Simulation summary

Q: What does DFT (r2SCAN) give for the (20-1) surface of Mn2RhTi2S8 (C2/m) (remark: may be polar)?
A: The surface formation energy is 0.57 J m-2.